| crystal | symmetry | theory | softest optical mode frequency at q = 0 (negative if unstable) [1/cm] |
|---|---|---|---|
| CuZnS2 | P3m1 | PBE | 50.77 |
| Al4ZnCu | I422, tetragonal | PBEsol | 124.2 |
| NbHfS4 | P2/m, monoclinic | PBE+D3(BJ) | 90.93 |
| GeSi2C2Sn | P3m1, trigonal | PBE | 72.92 |
| CrTiH | Amm2, orthorhombic | PET-OMat-S (machine-learned potential) | 223.8 |
| ordered Hg0.4Zn0.6S | R3m, rhombohedral | PET-OMat-S (machine-learned potential) | 22.57 |
| Pb6S3Se2Te | C2/m, monoclinic | PET-MAD-S 1.6 (machine-learned potential) | 30.90 |
| Al4GaP4As | Cm, monoclinic | PBE | 83.93 |
| InGaBi2 | P42/nmc | PBE | 23.98 |
| NbTi2N3 | I4/mmm, tetragonal | PET-OMAD-S (machine-learned potential) | -113.5 |
| AlGaIn2Sb4 | R3m, rhombohedral | PBE | 29.75 |
| ZnCoRuGe | F-43m, cubic | MACE-MPA-0 (machine-learned potential) | 171.0 |
| Zn4MgSeTe4 | Imm2, orthorhombic | PBE | 35.31 |
| Cd4MgSTe4 | Cm, monoclinic | MACE-MPA-0 (machine-learned potential) | 31.34 |
| ordered Hf0.5Zr0.5N | C2/m, monoclinic | PBE | 117.7 |
| CuCo | C2/m, monoclinic | PET-OMat-S (machine-learned potential) | 92.48 |